Computed values

1. ZrO2 (Pca2₁) doped with Ge at 6.25% of the cation sublattice, biaxially strained (+1%) (001) film, single Zr30Ge2O64 SQS, coherent polarization reversal by exchange of the polar and nonpolar spacer layers: r2SCAN+rVV10 transition-state cell volume normalized per cation site 34.39 Å^3, calculated Eg (at the transition state) 4.58 eV
2. calcium-doped HfO2 in the polar Pca2_1 phase, Ca on 3.12% of cation sites with compensating V_O on 1.56% of O sites, biaxially strained (-3%) (001) film, single Hf31CaO63 SQS, coherent polarization reversal, O-crossing path through Pbcm (cation planes traversed): r2SCAN+rVV10 transition-state cell volume normalized per cation site 31.93 Å^3, calculated Eg (at the transition state) 3.67 eV